| Formula | Case | Theory | Remark | Result |
|---|---|---|---|---|
| clean GaAs(110) | reaction H2O(g) → OH* + H* (dissociative adsorption; OH goes to the Ga atom and H to the As atom) at two top atoms that face each other across a trough (bare Ga and bare As), 1.35 nm² cell | rev-vdW-DF2//r2SCAN+rVV10 | not checked against measurements | adsorption energy before reaction (negative if bound) -0.79 eV; reaction energy (from the separated reactants to the product) -0.09 eV |
| α-cristobalite SiO2(101) with 4.9 single silanols per nm² | reaction O-H* + SiI4 → O-SiI3* + HI (first ligand exchange), 1.63 nm² cell | HSE06-D3(BJ)//r2SCAN+rVV10 with a ωB97M-V cluster correction | not checked against measurements | adsorption energy before reaction (negative if bound) -0.87 eV; reaction energy (from the separated reactants to the separated products) -0.75 eV; reaction energy (from the separated reactants to the adsorbed products, before desorption) -1.22 eV; desorption energy of the gaseous product 0.47 eV |
| F/NH-terminated β-Si₃N₄(0001) (6.0 F/nm², 6.0 NH/nm²) | etch step H(g) → H (on the site's own Si), with the surface's N-Si parted (the first reaction of H• near the Si-N back bond (to *NH) of (*N)2(*NH)SiF), cell area 1.50 nm² | HSE06-D3(BJ)//r2SCAN+rVV10 | not checked against measurements | adsorption energy before reaction (negative if bound) -0.03 eV; reaction energy (from the separated reactants to the product) 1.35 eV |
| Si(110), with one H on each top Si atom | etch step (*Si)(*SiH)2SiH + H2O2(g) → (*Si)(*SiH)2Si(OH) + H2O(g) (H2O2 replacing H), 1.25 nm² cell | HSE06-D3(BJ)//r2SCAN+rVV10 | not checked against measurements | adsorption energy before reaction (negative if bound) -0.17 eV; reaction energy (from the separated reactants to the separated products) -4.22 eV |
| (0001) surface of α-Al₂O₃, hydroxylated with 15.3 bridging OH per nm² | reaction O-H* + LaCp3 → O-La(C5H5)2* + CpH (first ligand exchange), cell area 1.37 nm² | r2SCAN+rVV10 | not checked against measurements; a ligand has slipped in that state | adsorption energy before reaction (negative if bound) -1.47 eV |
| GaN(0001) with H background coverage around the reaction site | reaction NH3(g) + CH3* → NH2* + CH4(g) (exchange with a surface group; the molecule's H atom bonds to the surface group's C atom, and the rest of the molecule stays on the surface) at a surface Al atom next to Ga, H adatoms at 0.75 per surface atom, one of them on an adjacent Ga, 1.05 nm² cell | ωB97M-V//r2SCAN+rVV10 | not checked against measurements | adsorption energy before reaction (negative if bound) -2.02 eV; reaction energy (from the separated reactants to the separated products) -1.07 eV; reaction energy (from the separated reactants to the adsorbed products, before desorption) -1.42 eV; desorption energy of the gaseous product 0.36 eV |
| (1̄11) surface of monoclinic HfO₂, hydroxylated with 2.3 terminal and 2.3 bridging OH per nm² | reaction O-GaMe2* + H2O → O-GaMe(OH)* + CH4 (co-reactant's ligand exchange; following O-H* + GaMe3 → O-GaMe2* + CH4; the grafted Ga is bonded to one O and one OH of the surface), cell area 1.31 nm² | HSE06-D3(BJ)//r2SCAN+rVV10 | not checked against measurements | adsorption energy before reaction (negative if bound) -1.34 eV; reaction energy (from the separated reactants to the separated products) -1.59 eV; reaction energy (from the separated reactants to the adsorbed products, before desorption) -1.89 eV; desorption energy of the gaseous product 0.30 eV |
| (110) surface of GaP, otherwise clean | reaction AsH3(g) + Cl* → AsH2* + HCl(g) (exchange with a surface group; the molecule's H atom bonds to the surface group's Cl atom, and the rest of the molecule stays on the surface) at a surface Ga atom, with H bonded to a neighboring P, cell area 1.25 nm² | RPBE//r2SCAN+rVV10 | not checked against measurements | adsorption energy before reaction (negative if bound) -0.25 eV; reaction energy (from the separated reactants to the separated products) 0.86 eV; reaction energy (from the separated reactants to the adsorbed products, before desorption) 0.88 eV; desorption energy of the gaseous product -0.02 eV |
| hydroxylated hexagonal La2O3(0001), with 10.0 OH per nm² | reaction O-H* + AlMe3 → O-AlMe2* + CH4 (first ligand exchange), 1.20 nm² cell | HSE06-D3(BJ)//r2SCAN+rVV10 | not checked against measurements | adsorption energy before reaction (negative if bound) -2.47 eV |
| (111) crystal plane of beta-phase PbF₂, as a surface | ligand transfer F* + Si(CH3)4 → CH3* + SiF(CH3)3, which hands CH3 to a top Pb atom (originally bonded to 7 F), 1.35 nm² supercell | ωB97M-V//r2SCAN+rVV10 | not checked against measurements | adsorption energy before reaction (negative if bound) -0.43 eV; reaction energy (from the separated reactants to the separated products, in the surface's lowest form found) 0.65 eV |
| hydroxylated bixbyite In₂O₃(111) surface with a bridging OH density of 3.4 nm⁻² | reaction O-GaEt2* + H2O → O-GaEt(OH)* + C2H6 (co-reactant's ligand exchange; following O-H* + GaEt3 → O-GaEt2* + C2H6; the grafted Ga is bonded to one O and one OH of the surface), 1.78 nm² supercell | RPBE//r2SCAN+rVV10 | not checked against measurements | adsorption energy before reaction (negative if bound) -0.42 eV; reaction energy (from the separated reactants to the separated products) -0.91 eV; reaction energy (from the separated reactants to the separated products, at the best site found) -1.43 eV; reaction energy (from the separated reactants to the adsorbed products, before desorption) -0.70 eV; desorption energy of the gaseous product -0.21 eV |
| pristine monoclinic ZrO₂(001) | etch step *ZrCl3 + *O + HCl(g) → *ZrCl3-Cl + *O-H (HCl splitting its H-Cl bond; once the site has reacted with 3 HCl), cell area 1.07 nm² | rev-vdW-DF2//r2SCAN+rVV10 | not checked against measurements; the surface is metastable, as it has a lower form | adsorption energy before reaction (negative if bound) -0.35 eV |
| InP(110) (clean surface) | reaction SbH3(g) → SbH2* + H* (dissociative adsorption; SbH2 goes to the In atom and H to the P atom) at two bonded surface atoms (bare In and bare P), cell area 1.47 nm² | rev-vdW-DF2//r2SCAN+rVV10 | not checked against measurements | adsorption energy before reaction (negative if bound) -0.58 eV; reaction energy (from the separated reactants to the product) -1.11 eV |
| H-covered 4H-SiC(11-20) | reaction NH3(g) + H* → NH2* + H2(g) (exchange with a surface group; the two bonds swap partners) at a surface Si atom, 1.07 nm² cell | rev-vdW-DF2//r2SCAN+rVV10 | not checked against measurements | adsorption energy before reaction (negative if bound) -0.18 eV; reaction energy (from the separated reactants to the separated products) -0.38 eV; reaction energy (from the separated reactants to the adsorbed products, before desorption) -0.44 eV; desorption energy of the gaseous product 0.06 eV |
| dimerized diamond(100)-(2×1) surface with a full monolayer of F, one per dimer atom | etch step (*C)2CF2 + H(g) → (*C)CHF2 + *C• (H• breaking the C-C back bond; once the site has reacted with 1 F2), 1.01 nm² supercell | RPBE//r2SCAN+rVV10 | not checked against measurements | adsorption energy before reaction (negative if bound) 0.04 eV; reaction energy (from the separated reactants to the product) -1.93 eV; reaction energy (from the separated reactants to the product, at the best site found) -2.56 eV |
| fluorine-passivated Ge(100)-2×1 surface with one fluorine atom on each dimer atom | etch step (*Ge)2(*GeF)GeF + HF(g) → (*Ge)2GeF2 + *GeHF (HF breaking the Ge-Ge dimer bond), cell area 1.28 nm² | HSE06-D3(BJ)//r2SCAN+rVV10 with a ωB97M-V cluster correction | not checked against measurements | adsorption energy before reaction (negative if bound) -0.49 eV |